Calculations on a surface Zn atom (bonded to 3 O, and to Cl of the adsorbate; 0.8 Å below the adsorbate-free surface's top heavy atom) beside intact adsorbed Si2Cl6 on a-InGaZnO₄ with OH coverage of 6.9 nm⁻² (at a coverage of 0.86/nm²) with r2SCAN+rVV10 (remark: one small patch, and a learned potential made the glass; the surface is metastable, as it has a lower form; at best metastable, as a reacted form is lower; a bond of the surface opens) yield a shortest Zn–O bond length of 1.84 Å, a distance from Zn to its farthest bonded O neighbor of 2.11 Å and a substrate–adsorbate bond distance d(Zn–Cl) of 2.56 Å.

Calculations on F⁻ production by DEA to gas-phase RuO₂F with RuO₂ as the neutral fragment with CCSD(T)//ωB97X-D3(BJ) (remark: not checked against measurements; some of this molecule's thresholds have a large triples correction) yield a thermodynamic threshold energy at 0 K of 0.79 eV.

With CCSD(T)//ωB97X-D3(BJ), we obtain for the gas-phase ion-pair formation e⁻ + CH2SiMe3 → CH3Si(CH)(CH3)2⁺ (rearranged) + H⁻ + e⁻ (parent molecule: trimethylsilylmethyl radical) (remark: not checked against measurements) a thermodynamic threshold energy at 0 K of 9.54 eV.

With transition-state theory on r2SCAN+rVV10, we obtain for the reaction Ru(tmm)(CO)3 → Ru(tmm)(CO)2* + CO* (Ru(tmm)(CO)3 = tricarbonyl(trimethylenemethane)ruthenium) at a full inhibitor layer of pyridine (bound by pyridine → pyridine*; 2.5 per nm²) on bare ruthenium(0001) (1.57 nm² supercell, gas pressure 10 Pa) (remark: not checked against measurements; from a constrained structure, not a true saddle; the inhibitors move aside, over an unknown barrier; the top may be a constrained point on the way into the layer; with estimated vibrations) a log10(ν / s⁻¹) of the reaction out of the adsorbed state at 250 °C of 12.1 and a log10 of the rate constant from the adsorbed state in s⁻¹ at 250 °C of -1.2.

With TASK on r2SCAN+rVV10 geometries, we obtain for a polar Pca2_1 Hf₀.₅Zr₀.₅O₂(111) slab between the (0001) faces of two ruthenium electrodes shorted together (single-domain ordered-alloy slab with 6 cation planes, hexagonal close-packed ruthenium strained to match it, abrupt contacts, P = 0 for cubic fluorite, oxygen excess of 1/2 per outermost cation at the top contact, P directed toward it) (remark: not checked against measurements) a top-interface n-type SBH change from its stoichiometric value of 0.48 eV.

With r2SCAN on r2SCAN+rVV10 geometries, we obtain for a substrate-free ZrO₂ film with a thickness of 6 cation layers, cut parallel to the (001) plane of the polar Pca21 crystal ([001] polar axis, two-sided NH₃ adsorption, 1 per side per 27 Å² cell, sides defined by the as-cut polarization) (remark: not checked against measurements; the film left that phase as it relaxed, and what it became depends on the search) a surface excess energy per unit area relative to the parent crystal and gaseous NH₃ at 0 K, averaged over both sides of 0.886 J/m2 and an energy measured from the monoclinic (P21/c) bulk and a reservoir of free NH₃ at 0 K of 295.9 meV per cation.

Calculations on a Zn atom (bonded to 4 O; 3.39 Å from the defect) at an O vacancy (charge 0; the missing O was bonded to 2 Ga and 1 Zn; nearest metals Ga at 1.6 Å, Ga at 1.6 Å, Zn at 2.9 Å, Zn at 3.4 Å and Zn at 3.4 Å) in amorphous Ga-Zn oxide (Ga:Zn = 1:2) with LAK on r2SCAN geometries (remark: such values missed their lab check; a learned potential made the glass; includes a lasting rearrangement of the glass) yield a ⁶⁷Zn C_Q of 17.5 MHz.

With DFT (r2SCAN), we obtain for a Zn atom (with a share of the trapped electrons; neighbours O at 1.91, 2.12 and 2.13 Å; nearest metal Zn at 2.39 Å; 4.11 Å from the defect) at interstitial H (charge -1; as a hydroxyl; nearest metals Zn at 2.3 Å, Zn at 2.4 Å, Zn at 2.8 Å, Zn at 2.8 Å and In at 2.8 Å) in amorphous In-Ga-Zn-O (In:Ga:Zn = 5:1:6) (remark: such values missed their lab check; a learned potential made the glass; it may ionize in a larger cell; metals trap two of the electrons, and in HSE06 such forms are almost never as stable as charge +1; includes a lasting rearrangement of the glass) a ⁶⁷Zn C_Q of -23.0 MHz and an electric-field-gradient (EFG) asymmetry η of 0.30.

With B2GP-PLYP-D3(BJ)//ωB97X-D3(BJ), we obtain for the gas-phase dissociative ionization e⁻ + TiCl3(SMe) → TiCl2(SMe) + Cl⁺ + 2 e⁻ (remark: not checked against measurements) a thermodynamic threshold energy at 0 K of 17.15 eV.

Calculations on Pt2Al3 (space group P-3m1) with PBEsol + defect scattering theory (remark: not checked against measurements; this defect holds the excess only above a site fraction of about 1e-07 at 400 °C) yield a ρ0 per at.% excess Al (dilute limit, Al_Pt antisites) of 8.87 uOhm cm.

Calculations on the reaction Hf(MeCp)2Me(OMe) → Hf(MeCp)2(OMe)* + Me* (Hf(MeCp)2Me(OMe) = methoxo(methyl)bis(methylcyclopentadienyl)hafnium) at a full inhibitor layer of 3-hexyne (bound by hexyne → C6H9* + ½ H2; 3.4 per nm²) on bare tungsten(110) (1.48 nm² supercell) with optB88-vdW//r2SCAN+rVV10 (remark: not checked against measurements; a product has no bond to the surface, and might desorb) yield a reaction energy with the products still adsorbed, referenced to the separated reactants of 0.54 eV.

Calculations on a substrate-free HfO₂ film with a thickness of 6 cation layers, cut parallel to the (010) plane of the polar Pca21 crystal (polar c axis, 1 O replaced with F (2 F per O) on each face of a 26 Å² surface cell) with r2SCAN+rVV10 (remark: not checked against measurements) yield a fraction of the bulk polar displacement present at the slab centre, along the bulk polar direction of 107 %, a magnitude of the in-plane relative cation–anion displacement in the middle of the slab of 0.309 Å and a mid-film cation–anion polar displacement (out-of-plane magnitude) of 0.000 Å.